Simulation summary

r²SCAN run on monoclinic Mn3FeB16 (P2/m) finished: energy above competing phases = 3 meV/atom, states at Fermi level = 0.08 per eV per atom
r²SCAN run on monoclinic SrCaMoTe4 (P2/m) finished: energy above competing phases = 48 meV/atom, cohesive energy = 3.87 eV/atom
r²SCAN run on Al6ON3 (P3m1) finished: energy above competing phases = 72 meV/atom, cohesive energy = 5.33 eV/atom
r²SCAN run on orthorhombic LaCo2Cu3 (Cmmm) finished: energy above competing phases = 78 meV/atom, states at Fermi level = 0.47 per eV per atom
r2SCAN+rVV10 run on C5H4 (P1) finished: energy above competing phases = 53 meV/atom
r²SCAN run on monoclinic GaHfN (Pm) finished: energy above competing phases = 59 meV/atom, states at Fermi level = 0.16 per eV per atom
r2SCAN+rVV10 run on VBSeS3 (C2/m) finished: energy above competing phases = 79 meV/atom, cohesive energy = 4.50 eV/atom, states at Fermi level = 0.17 per eV per atom
r2SCAN+rVV10 run on hexagonal FeGa3O6 (P-6m2) finished: energy above competing phases = 105 meV/atom, cohesive energy = 5.05 eV/atom
r²SCAN run on orthorhombic Ta7B2 (Pmmm) finished: energy above competing phases = 27 meV/atom, cohesive energy = 7.95 eV/atom, states at Fermi level = 0.76 per eV per atom
r²SCAN run on Ra2PtO2 (I4/mmm) (remark: with spin-orbit coupling) finished: energy above competing phases = 41 meV/atom
r²SCAN run on Ag3(HSeO4)(SeO4) (P1) finished: energy above competing phases = 21 meV/atom
r2SCAN+rVV10 run on AgGaSn2Bi4 (Cm) finished: energy above competing phases = 21 meV/atom, states at Fermi level = 0.14 per eV per atom
r2SCAN+rVV10 run on monoclinic VCr2CoAs3 (C2/m) finished: energy above competing phases = 89 meV/atom, cohesive energy = 4.15 eV/atom, states at Fermi level = 0.35 per eV per atom
r2SCAN+rVV10 run on monoclinic Cs12GaGe4NbS18 (Cm) finished: energy above competing phases = 39 meV/atom
r²SCAN run on rhombohedral LuZrO3F (R-3m) finished: energy above competing phases = 49 meV/atom
r2SCAN+rVV10 run on hexagonal V2MoS6 (P6_3/mmc) finished: energy above competing phases = 8 meV/atom, cohesive energy = 4.85 eV/atom, states at Fermi level = 0.10 per eV per atom
r²SCAN run on Ag2AlSn3Ge3 (Pmma) finished: energy above competing phases = 56 meV/atom, cohesive energy = 3.38 eV/atom, states at Fermi level = 0.11 per eV per atom
r2SCAN+U run on Mn3TeO6 (R3) finished: energy above competing phases = 31 meV/atom
r²SCAN run on orthorhombic MnTh2N3 (Immm) finished: energy above competing phases = -15 meV/atom
r2SCAN+rVV10 run on GeTeSe (P21/c) finished: energy above competing phases = 7 meV/atom
r2SCAN+U run on rhombohedral Ba2Ni2O5 (R32) finished: energy above competing phases = 141 meV/atom
r²SCAN run on triclinic Hf2Sn4Ta2O13 (P1) (remark: with spin-orbit coupling) finished: energy above competing phases = 51 meV/atom
r²SCAN run on monoclinic Nb3Ag5 (C2/m) finished: energy above competing phases = 22 meV/atom, states at Fermi level = 0.68 per eV per atom
r2SCAN+rVV10 run on monoclinic ZrAsF (Pc) finished: energy above competing phases = 63 meV/atom, states at Fermi level = 0.16 per eV per atom